Computed values

Q: What does DFT-r2SCAN give for a Bi atom occupying a Nb lattice site in Nb4N3 [#139] (most favorable crystallographically distinct site) (remark: not checked against measurements)?
A: The solution energy (against bulk Bi and bulk Nb) is 5.99 eV.

Task: estimate the optB86b-vdW on r2SCAN geometries result for interstitial Fe in Ti2AlN [P63/mmc] (remark: not checked against measurements).
Answer: solution energy (against bulk Fe) 1.84 eV

Q: What does r2SCAN+rVV10 on rescaled r2SCAN geometries give for the V_N–B complex in Ta4N5 [#87] (minimum-energy N site, B bound to 5 Ta, vacancy formation energy included, B precursor B2H6 liberating H2, N referenced to the pure element) (remark: not checked against measurements)?
A: The solution energy (without zero-point energy) is 2.17 eV and the solution energy (with zero-point energy from r2SCAN) is 1.86 eV.

Task: estimate the RPBE on r2SCAN geometries result for Li on Ta's site in Ta4N3 [I4/mmm] (vacancy-ordered rock-salt structure, the lowest of the inequivalent sites) (remark: not checked against measurements).
Answer: solution energy (against bulk Li and bulk Ta) -0.75 eV

Q: What does PBEsol on r2SCAN geometries give for Y on Ta's site in TaN [P-62m] (the lowest of the inequivalent sites) (remark: not checked against measurements; may not be converged with the cell's size)?
A: The solution energy (against bulk Y and bulk Ta) is -0.49 eV.

Q: What does PBEsol on rescaled r2SCAN geometries give for the V_N–C complex in HfN [#225] (6 Hf around C, vacancy creation plus C insertion, diamond and elemental N reservoirs) (remark: not checked against measurements)?
A: The solution energy (without zero-point energy) is 1.39 eV.

Task: estimate the r2SCAN+rVV10 on r2SCAN geometries result for one additional Ni atom in an amorphous borosilicate network with four B atoms per 15 Si atoms (for q = 0, averaged over cells with only the lowest-energy site of each counted) (remark: not checked against measurements; the glass is a bond-switching model).
Answer: solution energy (against bulk Ni) 3.21 eV and solution energy (against a free Ni atom) -1.63 eV

Q: What does rev-vdW-DF2 on r2SCAN+rVV10 geometries give for one N2 molecule in Sc2O3 (amorphous) (lowest-energy solute site in one amorphous cell, centred 2.19 Å from the nearest atom of the solute-free host, minimum solute–host separation r(N–O) = 2.36 Å) (remark: not checked against measurements; a learned potential made the glass; bonds of the glass change; for the intact gas, which may also react with the glass)?
A: The solution energy (from the free gas, negative if bound) is 1.09 eV.

Task: estimate the DD-PBE0 on r2SCAN geometries result for one Ta interstitial in FSG (SiOF) with 7% F (charge state +3, EF at midgap, averaged over the lowest-energy site of each cell) (remark: not checked against measurements; the glass is a bond-switching model; this method may prefer other sites).
Answer: solution energy (against a free Ta atom) -1.66 eV

Task: estimate the RPBE on r2SCAN geometries result for a Bi atom occupying a C lattice site in Ta2AlC [#194] (remark: not checked against measurements).
Answer: solution energy (against bulk Bi and diamond) 10.82 eV

Task: estimate the PBEsol on r2SCAN geometries result for Au on a lattice site in Re [#194] (remark: not checked against measurements).
Answer: solution energy (against bulk Au) 0.77 eV

Q: What does RPBE on r2SCAN geometries give for an In atom occupying a Ni lattice site in Ni2Si [#62] (most favorable crystallographically distinct site) (remark: not checked against measurements)?
A: The solution energy (against bulk In and bulk Ni) is 2.96 eV.